Calculated properties

crystal	case	method	remark	segregation energy from its most stable site in bulk Ru (negative if bound) (mean per solute atom) [eV]
hcp-Ru asymmetric 70° (10 -6 -4 1)/(8 -6 -2 -9) grain boundary with S impurities	lowest-energy configuration from the search, coverage 7.94 nm⁻²	DFT (r2SCAN)	not checked against measurements; the solute changed the boundary's structure; a lower structure may exist	-2.98